Simulation summary

## interstitial H near the interface of pseudomorphic Al0.5Ga0.5N on GaN(0001), 0.1 Å into the Al0.5Ga0.5N from interface 2, the N face, (000-1), of GaN against Al0.5Ga0.5N, bonded to 1 Ga + 1 N at charge +1, bonded to 2 Al + 1 Ga at charge -1
HSE06 results
remark: one site in one model; this method missed its lab check
Fermi contact coupling of 1H at the atom carrying the most spin, charge state 0: 1179.8 MHz

## H interstitial near the Al$_2$SiO$_5$/GaN(0001) interface, 2.5 Å into the amorphous Al2SiO5 from interface 1, the Ga face, (0001), of GaN against Al2SiO5, bonded to 1 O at charge +1, bonded to 1 Al + 1 Si at charge -1
HSE06 results
remark: one site in one model; this method missed its lab check
Fermi contact coupling of 1H at the atom carrying the most spin, charge state 0: 1337.3 MHz